Simulation summary

Compound  Space group  Method  Calculated band gap [eV]
ordered Sn0.25Ge0.75C  #38  hybrid DFT (HSE06)  2.79
Au2Al2SSe3  #5  optB88-vdW  1.90